VMoF6 in R-3 / HISS (remark: without LO-TO splitting) / highest zone-center phonon: 658 cm⁻¹